mBEEF predicts that hexagonal CdCoSc3 (P6_3/mmc) has a density of states within about 0.2 eV of the Fermi level of 1.106 states/eV per atom.
r2SCAN predicts that orthorhombic Ni2Ru3GeSi4 (Amm2) has a density of states within about 0.2 eV of the Fermi level of 0.231 states/eV per atom.
r2SCAN predicts that trigonal Ni2TiLaGe2 (P-3m1) ((0001) plane strained biaxially by +3%) has a density of states within about 0.2 eV of the Fermi level of 0.658 states/eV per atom, an energy relative to the unstrained cell of 25.39 meV/atom and a mean in-plane stress, positive in tension of 7.511 GPa.
r²SCAN+rVV10 predicts that monoclinic ReW2S4Se2 (Cm) has a density of states within about 0.2 eV of the Fermi level of 0.490 states/eV per atom.
SCAN gives orthorhombic W3Ta2N5 (Amm2) (pressurized to 10 GPa) a density of states within about 0.2 eV of the Fermi level of 0.360 states/eV per atom.
SOGGA predicts that tetragonal Ta4As5 (I4/m) has a density of states within about 0.2 eV of the Fermi level of 0.503 states/eV per atom.
r²SCAN+rVV10+SOC predicts that Sn4CGe3 (P3m1) (remark: doubtful) has a density of states within about 0.2 eV of the Fermi level of 0.235 states/eV per atom.
optPBE-vdW predicts that Sc2Ti3N4 (P-3m1) (-1% biaxial strain in the (0001) plane) has a density of states within about 0.2 eV of the Fermi level of 0.476 states/eV per atom, an energy relative to the unstrained cell of 3.467 meV/atom and a mean in-plane stress, positive in tension of -4.644 GPa.
WC gives tetragonal GaNiPt2 (P4/mmm) a density of states within about 0.2 eV of the Fermi level of 0.946 states/eV per atom, a mean Fermi velocity of 2.689 10⁵ m/s and a largest spin moment on one atom of 0.001 μB.
PBEsol predicts that rhombohedral PbGa3Co4 (R-3m) has a density of states within about 0.2 eV of the Fermi level of 0.676 states/eV per atom, a shear modulus (Hill average) of 46.57 GPa, a Young's modulus (Hill average) of 125.9 GPa, an elastic constant C11 of 275.3 GPa, an elastic constant C12 of 119.8 GPa and an elastic constant C13 of 107.2 GPa.
TM gives orthorhombic Si4CSn3 (Pmm2) (+2% equibiaxial strain in (001), other strain components zero) a density of states within about 0.2 eV of the Fermi level of 0.145 states/eV per atom.
TM gives orthorhombic ordered W1.5Mo0.5Si (Fmm2) a density of states within about 0.2 eV of the Fermi level of 0.602 states/eV per atom.
r2SCAN gives trigonal Mo2ZrSiC4 (P3m1) ((11-20) plane strained biaxially by +1%) a density of states within about 0.2 eV of the Fermi level of 0.322 states/eV per atom, an energy relative to the unstrained cell of 2.274 meV/atom and a mean in-plane stress, positive in tension of 2.718 GPa.
PBEsol predicts that tetragonal CuPtZr4 (I422) (+2% equibiaxial strain in (100), other strain components zero) has a density of states within about 0.2 eV of the Fermi level of 1.135 states/eV per atom, an energy relative to the unstrained cell of 12.68 meV/atom and a mean in-plane stress, positive in tension of 5.208 GPa.
PBEsol predicts that ScHfIrCo (F-43m) (+1% biaxial strain in the (110) plane) has a density of states within about 0.2 eV of the Fermi level of 0.613 states/eV per atom, a mean Fermi velocity of 3.666 10⁵ m/s, a spin polarisation near the Fermi level of 6.10 %, a largest spin moment on one atom of 0.910 μB, a magnetocrystalline anisotropy (positive for an easy axis) of 0.013 meV/atom and a magnetocrystalline anisotropy per volume (positive for an easy axis) of 0.132 MJ/m³.
PBEsol gives rhombohedral CsSmSe2 (R-3m) a density of states within about 0.2 eV of the Fermi level of 2.291 states/eV per atom, a mean Fermi velocity of 0.509 10⁵ m/s, a spin polarisation near the Fermi level of 99.99 %, a shear modulus (Hill average) of 15.54 GPa, a Young's modulus (Hill average) of 40.25 GPa and an elastic constant C11 of 50.96 GPa.
PBEsol gives hexagonal WC (P-6m2) (+1.5% equibiaxial strain in (11-20), other strain components zero) a density of states within about 0.2 eV of the Fermi level of 0.146 states/eV per atom, an energy relative to the unstrained cell of 13.57 meV/atom and a mean in-plane stress, positive in tension of 14.69 GPa.
PBEsol predicts that Ni4Cd3Al (I4/mmm) has a density of states within about 0.2 eV of the Fermi level of 0.537 states/eV per atom.
r2SCAN predicts that cubic Ir3Ge (Pm-3m) (lattice parameters set to Ni3Ge values) has a density of states within about 0.2 eV of the Fermi level of 0.761 states/eV per atom, a mean Fermi velocity of 3.568 10⁵ m/s, a shear modulus (Hill average) of 300.3 GPa, a Young's modulus (Hill average) of 813.3 GPa, an elastic constant C11 of 1155 GPa and an elastic constant C12 of 814.7 GPa.
rMS-RPBEl gives PtNi4Al5 (P4/m) (-3% biaxial strain in the (001) plane, other dimensions held) a density of states within about 0.2 eV of the Fermi level of 0.379 states/eV per atom.
LDA gives In2GaTe2S (P4mm) (at 3 GPa) a density of states within about 0.2 eV of the Fermi level of 0.425 states/eV per atom.
OFR2 gives monoclinic ordered Sn0.5Ge0.5Pb2 (Cm) a density of states within about 0.2 eV of the Fermi level of 0.223 states/eV per atom.
LDA predicts that Ga4Sb3N (Pm-3m) (remark: doubtful) has a density of states within about 0.2 eV of the Fermi level of 0.501 states/eV per atom.
LDA predicts that trigonal IrBaGeO6 (P312) has a density of states within about 0.2 eV of the Fermi level of 0.889 states/eV per atom and a largest spin moment on one atom of 0.002 μB.
HSE06 predicts that monoclinic BiSnTe3 (P2_1/m) (remark: doubtful) has a density of states within about 0.2 eV of the Fermi level of 0.424 states/eV per atom.
LDA predicts that Pd7Au (Fm-3m) has a density of states within about 0.2 eV of the Fermi level of 1.929 states/eV per atom.
HSE06 predicts that orthorhombic AlCuAgPt (Pmmm) has a density of states within about 0.2 eV of the Fermi level of 0.267 states/eV per atom and a mean Fermi velocity of 9.826 10⁵ m/s.
PBEsol predicts that Mn2STe (I-42d) (remark: not the ground state) has a density of states within about 0.2 eV of the Fermi level of 0.642 states/eV per atom, a spin polarisation near the Fermi level of -39.07 %, a shear modulus (Hill average) of 12.17 GPa, a Young's modulus (Hill average) of 32.35 GPa, an elastic constant C11 of 40.30 GPa and an elastic constant C12 of 25.73 GPa.
WC gives trigonal Hf3ScC2Te2 (P3m1) a density of states within about 0.2 eV of the Fermi level of 0.318 states/eV per atom.
HISS predicts that tetragonal Ni2Ce3B2N3 (I4/mmm) ((001) plane strained biaxially by -1%) has a density of states within about 0.2 eV of the Fermi level of 0.482 states/eV per atom.
r²SCAN+rVV10 predicts that tetragonal AuNiZrSi2 (I-4m2) (lattice parameters set to ZrNiCuSi2 values) has a density of states within about 0.2 eV of the Fermi level of 0.312 states/eV per atom.
BEEF-vdW predicts that tetragonal WKCs2BrCl5 (I4mm) has a density of states within about 0.2 eV of the Fermi level of 1.502 states/eV per atom.